amorphous InGaZnO4 with 6.9 OH per nm², reaction O-H* + O-AlEt2* → (O)2AlEt* + C2H6 (later ligand exchange; following O-H* + AlEt3 → O-AlEt2* + C2H6; the grafted Al is bonded to one O and one OH of the surface), 1.16 nm² cell | HSE06-D3(BJ)//r2SCAN+rVV10 (remark: not checked against measurements; one patch of a glass that a learned potential made; other bonds change too) | reaction energy including product desorption: 1.23 eV
CoSi2 (space group Fm-3m), freestanding 1.23-nm-thick (111)-oriented thin film, 12 atomic layers thick, terminated on each side by Si 0.77 Å above the next Co plane before relaxation, ordered top-side F adsorption at 8.2×10¹⁴ atoms/cm², [1-21] transport at 300 K | PBEsol on rescaled r2SCAN geometries (remark: not checked against measurements) | ballistic conductance per unit width G/W: 11.0 G₀/nm | ballistic Landauer conductance per cross-sectional area G/A: 0.694 ×10¹⁵ S/m² | area-normalized ballistic conductance relative to bulk: 0.848 | CRTA conductivity divided by the bulk value at identical τ: 0.690 | G_bal/G_bal,clean along the same crystal direction: 0.812
single oxygen atom substituted into the ruthenium lattice 2.1 Å beneath the (0001) face, oxygen relaxes away from the ideal site | r2SCAN+rVV10 on rescaled rev-vdW-DF2 geometries (remark: the same calculation in rev-vdW-DF2 missed its lab check on pure metals) | O-for-Ru substitutional energy with μ(O) = E(H2O, gas) − E(H2, gas) and μ(Ru) = E(solid Ru) per atom: 3.71 eV | E_segr from a like site at 4.2 Å depth to this site (negative if exothermic): -0.14 eV
splitting of AlH2(CH3O)* into AlH2* and CH3O* on the Al3Ta(110) surface with aluminum as the outermost layer | harmonic transition-state theory on RPBE//rev-vdW-DF2 | decadic logarithm of the forward rate coefficient in s⁻¹ at 200 °C: 6.5 | decadic logarithm of the forward rate coefficient in s⁻¹ at 300 °C: 7.8 | decadic logarithm of the forward rate coefficient in s⁻¹ at 400 °C: 8.7 | base-10 logarithm of the reactive sticking coefficient at 300 °C: 0.0
product complex for the gas-phase ligand-exchange reaction Ta(CH3)3Cl2 + AlH3 → TaH(CH3)3Cl + AlH2Cl, singlet spin state | PW6B95-D3(BJ)//ωB97X-D3(BJ) (remark: not checked against measurements) | relative enthalpy ΔH at 298 K (isolated reactants taken as zero): -117.1 kJ mol⁻¹
amorphous indium gallium zinc oxide with an atomic ratio of In:Ga:Zn = 5:1:3, O atom (bonded to 3 In and 1 Zn; 3.18 Å from the defect) at an O vacancy (charge 0; the missing O was bonded to 3 In and 1 Zn; nearest metals In at 1.7 Å, In at 1.8 Å, In at 2.7 Å, Zn at 2.7 Å and In at 3.6 Å) | LAK on r2SCAN geometries (remark: such values missed their lab check; a learned potential made the glass) | ¹⁷O QCC (C_Q): 3.08 MHz
a-Ta2O5 (4.7 OH/nm²), reaction HfCp2Cl2 → Hf(C5H5)2Cl* + Cl* (HfCp2Cl2 = dichlorobis(cyclopentadienyl)hafnium), 1.27 nm² surface unit cell | r2SCAN+rVV10 (remark: one patch of a glass that a learned potential made; the slab has a lower form) | length of the new Hf-O bond in the product: 2.09 angstrom | length of the new Cl-Ta bond in the product: 2.35 angstrom
an isolated pair of neutral Ar and As atoms, lowest electronic state found, relative to the separate atoms | scalar-relativistic PBE0 (remark: not checked against measurements) | two-body interaction energy at 3 Å separation: 0.211 eV | two-body interaction energy at 3.25 Å separation: 0.090 eV | two-body interaction energy at 3.5 Å separation: 0.035 eV